{"compound": "scandium iridium bismuth oxide (Sc2IrBiO8)", "space_group": "Cmmm, No. 65", "system": "Ir_Sc^0, relative to the pure elements, supercell of 24 atoms", "method": "TM", "remark": "not the ground state; doubtful: it includes the strain energy of another functional's geometry", "formation energy E_f [eV]": 7.19}
{"compound": "Ga4N3As", "space_group": "Pmn2_1, No. 31", "system": "V_Ga^0 (site 2 of 4), relative to the pure elements, supercell of 32 atoms", "method": "DFT-PBEsol", "formation energy E_f [eV]": 4.14}
{"compound": "Sc-Hf-Zr compound ScHfZr6", "space_group": "P-6m2, No. 187", "system": "Hf_Zr^0 (site 2 of 2), relative to the pure elements, supercell of 24 atoms", "method": "DFT-PBEsol", "formation energy E_f [eV]": 0.02}
{"compound": "Ti3AgCu4", "space_group": "Pmm2", "system": "neutral Cu vacancy (next to 4 Ag, 6 Cu and 2 Ti), 32-atom cell, from the pure elements", "method": "DFT-r2SCAN", "formation energy E_f [eV]": 0.95}
{"compound": "hafnium nickel selenide (Hf6NiSe2)", "space_group": "P31m, No. 157", "system": "H_i^0, relative to the pure elements, supercell of 27 atoms", "method": "r2SCAN+rVV10", "remark": "doubtful: it includes the strain energy of another functional's geometry", "formation energy E_f [eV]": -0.27}
{"compound": "Mo4S5Se3", "space_group": "P3m1, No. 156", "system": "V_Mo^0 (site 4 of 4), relative to the pure elements, supercell of 36 atoms", "method": "DFT-r2SCAN", "remark": "doubtful: it includes the strain energy of another functional's geometry", "formation energy E_f [eV]": 5.87}
{"compound": "T2-Ta5B2Si", "system": "Si_B^0, relative to the pure elements, supercell of 32 atoms", "method": "r2SCAN+SOC", "remark": "doubtful: it includes the strain energy of another functional's geometry", "formation energy E_f [eV]": 0.49}
{"compound": "MgCd3O4", "space_group": "Cmmm", "system": "neutral H interstitial, 32-atom cell, from the pure elements", "method": "WC", "remark": "doubtful: it includes the strain energy of another functional's geometry", "formation energy E_f [eV]": 0.64}
{"compound": "Cs2TeI4", "space_group": "I4/mmm, No. 139", "system": "V_Cs^0, relative to the pure elements, supercell of 28 atoms", "method": "PBEsol+D3(BJ)", "remark": "doubtful: it includes the strain energy of another functional's geometry", "formation energy E_f [eV]": 3.98}
{"compound": "Ca-Zn-Ga-Al compound Ca2Zn3Ga4Al", "space_group": "P-4m2, No. 115", "system": "Zn_Ga^0 (site 2 of 3), relative to the pure elements, supercell of 40 atoms", "method": "DFT-r2SCAN", "formation energy E_f [eV]": 0.22}
{"compound": "TiRh4Al3", "space_group": "P4/mmm", "system": "neutral Al vacancy (site 3 of 3), 32-atom cell, from the pure elements", "method": "r2SCAN+rVV10", "formation energy E_f [eV]": 2.12}
{"compound": "La6SnGe", "space_group": "P4/mmm", "system": "neutral Ge vacancy, 32-atom cell, from the pure elements", "method": "PET-OMAD-S (machine-learned potential)", "formation energy E_f [eV]": 2.56}